| Crystal | System | Method | Remark | Harm. freq. [cm⁻¹] | Harmonic vibrational frequency with the defect's ¹⁴N replaced by ¹⁵N [cm⁻¹] |
|---|---|---|---|---|---|
| wurtzite gallium(III) nitride | N–Al defect pair (N$_\text{i}$–Al$_\text{Ga}$), charge +1, Cs symmetry, local vibrational mode: the 5th highest of 6, in a phonon gap | r²SCAN | its lab check passed, but had no case like this | 397 | 396 |